Simulation summary

formula	case	theory	remark	¹⁷O quadrupole coupling constant (C_Q) [MHz]
reduced-density amorphous InGaZnO4 (ρ = 5.24 g cm⁻³)	O atom (bonded to 2 In and 2 Zn at 2.00 to 2.35 Å), sample 7, generated by quenching, no defect introduced	r2SCAN with semicore states	such values missed their lab check; a learned potential made the glass; the sign means little, as η is near 1	-1.70